## diamond cubic silicon (Fd-3m, No. 227), pair made of an O interstitial defect and a F interstitial defect (O_i–F_i), net charge +1, C1 with pseudo-Cs symmetry
RPBE at r2SCAN's lattice results
average O–Si bond length (2 bonds of the defect O, 64-site supercell, single k-point): 1.661 angstrom
shortest defect bond length d_F-Si from a single-k-point calculation in the 64-site supercell: 1.752 angstrom

## 4H-silicon carbide (P63mc, No. 186), pair made of substitutional P on the C site and substitutional O on the C site (PC–OC), 4H polytype, +1 charge state, C1 symmetry
RPBE at r2SCAN's lattice results
⟨d(O–Si)⟩ over 2 Si neighbors of the defect O: 1.703 angstrom

## β-silicon nitride (P63/m, No. 176), pair made of a Si vacancy and substitutional O on the N site (VSi–ON), defect charge -3, Cs point symmetry
RPBE at r2SCAN's lattice results
remark: further local modes may be missing
⟨d(O–Si)⟩ over 2 Si neighbors of the defect O: 1.634 angstrom

## sinoite (disilicon dinitride oxide), pair made of a Si vacancy and O on the N site (VSi–ON), charge state -3, C1 symmetry
PBEsol at r2SCAN's lattice results
⟨d(O–Si)⟩ over 2 Si neighbors of the defect O: 1.610 angstrom